formula  space group  system  theory  direction-averaged μe at room temperature [cm² V⁻¹ s⁻¹]  300 K electron mobility averaged within the strain plane [cm² V⁻¹ s⁻¹]  electron mobility perpendicular to the strained plane at room temperature [cm² V⁻¹ s⁻¹]  directionally averaged hole mobility at room temperature [cm² V⁻¹ s⁻¹]  ⟨μh⟩ in the strained plane (300 K) [cm² V⁻¹ s⁻¹]  p-type carrier mobility at room temperature, perpendicular to the plane of applied strain [cm² V⁻¹ s⁻¹]
BaTe  Pm-3m  -0.5% biaxial strain in the (001) plane  PBEsol on HSE06 bands + spin-orbit coupling  55.16  52.71  60.05  58.95  68.64  39.58